First-principles data

Within DFT-r2SCAN, Ti substituting for Nb in NbRh2Pt (P4/mmm) (1 in 8) is found to have a density of states within about 0.4 eV of the Fermi level of 0.561 states/eV per atom.

Within r²SCAN+rVV10, C substituting for N (site 8 of 8) in W3Mo3Cr2N8 (P3m1) (12.5% C) is found to have a density of states within about 0.4 eV of the Fermi level of 0.440 states/eV per atom.

A neutral Au vacancy in Sc2AuGa3 (P3m1) (36-atom cell) was studied in DFT-HSE06, where its density of states within about 0.4 eV of the Fermi level equals 0.269 states/eV per atom.

A neutral Cu interstitial in NiAg2CuO4 (P2/m) (32-atom cell) was studied in DFT-PBEsol (remark: doubtful: this method may have relaxed the cell to another structure than the given one), where its density of states within about 0.4 eV of the Fermi level equals 0.496 states/eV per atom, its spin polarisation near the Fermi level equals -1.57 %, its net spin moment of the cell equals 1.27 μB and its largest spin moment on one atom equals 0.266 μB.

Within TM, CuO (P4/nmm) is found to have a density of states within about 0.4 eV of the Fermi level of 0.480 states/eV per atom.

Neutral Baᵢ in AlBaGe (P6₃/mmc) (48-site supercell) was studied in DFT-r2SCAN, where its density of states within about 0.4 eV of the Fermi level equals 0.389 states/eV per atom.

Within DFT-PBEsol, Ge_Si (site 2 of 3) in NbNi₂Si₄Ti (P4mm) (sublattice concentration 1/16) is found to have a density of states within about 0.4 eV of the Fermi level of 0.645 states/eV per atom.

Within DFT-PBEsol, Si substituting for Pb (2-fold site) in AuPb3 (I-42m) (8.33% Si) is found to have a density of states within about 0.4 eV of the Fermi level of 0.456 states/eV per atom.

Neutral Vac_Ta in Ta₃W (R-3m) (32-site supercell) was studied in r²SCAN+SOC, where its density of states within about 0.4 eV of the Fermi level equals 1.005 states/eV per atom.

Within DFT-r2SCAN, neutral Vac_Cr in Co₂CrZn₂ (I4/mmm) (25-site supercell) is found to have a density of states within about 0.4 eV of the Fermi level of 0.766 states/eV per atom.

Fe_Pt (site 2 of 4) in PtSeTe (P3m1) (6.25% Fe doping) was studied in OFR2, where its density of states within about 0.4 eV of the Fermi level equals 0.353 states/eV per atom, its spin polarisation near the Fermi level equals -6.42 %, its net spin moment of the cell equals 0.728 μB and its largest spin moment on one atom equals 0.956 μB.

A neutral Mg interstitial in Mg14InBi (P4/mmm) (32-atom cell) was studied in DFT-PBEsol, where its density of states within about 0.4 eV of the Fermi level equals 0.413 states/eV per atom.

Mo₃ReS₄Se₄ (Imm2) was studied in MS0 (remark: doubtful: the average over energy may be far from the value at the Fermi level itself, and can even change the other way), where its density of states within about 0.4 eV of the Fermi level equals 0.231 states/eV per atom.

Within TM, La₂MnPt₉ (P4/mmm) is found to have a density of states within about 0.4 eV of the Fermi level of 0.683 states/eV per atom, a spin polarisation near the Fermi level of 9.71 % and a largest spin moment on one atom of 3.910 μB.

Neutral Hᵢ in C₄TaTi₄ (I4/m) (36-site supercell) was studied in DFT-PBEsol, where its density of states within about 0.4 eV of the Fermi level equals 0.369 states/eV per atom.

Neutral Ag_Pt (site 3 of 3) in AgPt₅Zn₄ (P4/mmm) (40-site supercell) was studied in DFT-PBEsol, where its density of states within about 0.4 eV of the Fermi level equals 0.254 states/eV per atom.

Within DFT-r2SCAN, LaPtNiAl (R3m) is found to have a density of states within about 0.4 eV of the Fermi level of 0.556 states/eV per atom.

Within HSE12s, AlBa₁₂Zn₂ (I4/m) is found to have a density of states within about 0.4 eV of the Fermi level of 1.072 states/eV per atom and an energy of mixing from Ba4Al and Ba4Zn in the I4/m structure of -3.218 meV/atom.

Within vdW-DF3-opt2, Al₅GaLa₂ (Amm2) is found to have a density of states within about 0.4 eV of the Fermi level of 0.339 states/eV per atom.

Within DFT-r2SCAN, GeLa₄Sb (P2₁/m) is found to have a density of states within about 0.4 eV of the Fermi level of 1.060 states/eV per atom.

Y_La (next to 12 Al and 4 Ga) in Al₇GaLa₂ (P4mm) (sublattice concentration 1/8) was studied in DFT-PBEsol, where its density of states within about 0.4 eV of the Fermi level equals 0.456 states/eV per atom.

Within DFT-r2SCAN, Sc3PdCu2Zn3 (P-62m) is found to have a density of states within about 0.4 eV of the Fermi level of 0.688 states/eV per atom.

Neutral Va_V (next to 7 V and 1 Zn) in V₇Zn (R-3m) (32-site supercell) was studied in HSEsol, where its density of states within about 0.4 eV of the Fermi level equals 0.806 states/eV per atom.

A neutral Sb vacancy in CaFe4Sb12 (Im-3) (34-atom cell) was studied in DFT-PBEsol, where its density of states within about 0.4 eV of the Fermi level equals 0.781 states/eV per atom, its spin polarisation near the Fermi level equals -9.13 %, its net spin moment of the cell equals 0.836 μB and its largest spin moment on one atom equals 0.336 μB.